## a-InGaO (In:Ga = 1:5), O atom (neighbours Ga at 1.88 Å (which has 5 O), In at 2.01 Å (4 O), In at 2.09 Å (6 O)), defect-free, quenched sample 7, 1 eV broadening, energy scale calibrated to ZnO's measured peak
r²SCAN with a full core hole results
remark: such values missed their lab check; a learned potential made the glass
O K-edge XANES peak energy (peak 5 of 5): 546.4 eV

## non-crystalline InGaZnO4 formed by cooling at 270 kelvin per picosecond, O atom (neighbours Ga at 1.84 Å (which has 4 O), Zn at 2.02 Å (4 O), In at 2.03 Å (4 O); 3.01 Å from the defect) at an O vacancy (charge 0; the missing O was bonded to 1 In and 2 Zn; nearest metals Zn at 1.7 Å, Zn at 1.7 Å, In at 2.5 Å, Ga at 3.6 Å and Zn at 3.6 Å), 1 eV broadening, energy scale calibrated to ZnO's measured peak
r²SCAN with half a core hole results
remark: such values missed their lab check; a learned potential made the glass
O K-edge XANES peak energy (peak 5 of 5): 545.2 eV

## a-InGaO (In:Ga = 2:1), O atom (neighbours Ga at 1.86 Å (which has 4 O), In at 2.16 Å (6 O), In at 2.16 Å (6 O)), defect-free, quenched sample 1, rearranged to a lower form, 1 eV broadening, energy scale calibrated to ZnO's measured peak
r²SCAN with a full core hole results
remark: such values missed their lab check; a learned potential made the glass
O K-edge XANES peak energy (peak 5 of 5): 546.5 eV

## a-GaZnO (Ga:Zn = 5:1), O atom (neighbours Ga at 1.82 Å (which has 4 O), Ga at 1.95 Å (4 O), Zn at 1.99 Å (4 O)), defect-free, quenched sample 6, 1 eV broadening, energy scale calibrated to ZnO's measured peak
r²SCAN with a full core hole results
remark: such values missed their lab check; a learned potential made the glass
O K-edge XANES peak energy (peak 5 of 5): 546.6 eV

## amorphous Ga-Zn oxide (Ga:Zn = 1:2), O atom (neighbours Ga at 1.77 Å (which has 3 O), Zn at 1.98 Å (4 O), Zn at 2.04 Å (4 O); 3.35 Å from the defect) at an O vacancy (charge +2; the missing O was bonded to 1 Ga and 2 Zn; nearest metals Zn at 1.7 Å, Ga at 2.6 Å, Zn at 3.1 Å, Zn at 3.2 Å and Ga at 3.3 Å), 1 eV broadening, energy scale calibrated to ZnO's measured peak
r²SCAN with a full core hole results
remark: such values missed their lab check; a learned potential made the glass
O K-edge XANES peak energy (peak 5 of 5): 545.5 eV

## amorphous Ga2O3 (a-Ga2O3), O atom (of a hydroxyl; neighbours Ga at 1.87 Å (which has 4 O), Ga at 1.98 Å (5 O); H at 0.967 Å; 0.97 Å from the defect) at interstitial H (charge +1; as a hydroxyl; nearest metals Ga at 2.4 Å, Ga at 2.4 Å, Ga at 2.8 Å, Ga at 3.0 Å and Ga at 3.3 Å), 1 eV broadening, energy scale calibrated to ZnO's measured peak
r²SCAN with half a core hole results
remark: such values missed their lab check; a learned potential made the glass
O K-edge XANES peak energy (peak 5 of 5): 547.0 eV

## a-InGaO (In:Ga = 1:2), O atom (neighbours Ga at 1.85 Å (which has 5 O), Ga at 1.98 Å (5 O), In at 2.23 Å (6 O)), defect-free, quenched sample 7, 1 eV broadening, energy scale calibrated to ZnO's measured peak
r²SCAN with half a core hole results
remark: such values missed their lab check; a learned potential made the glass
O K-edge XANES peak energy (peak 5 of 5): 546.2 eV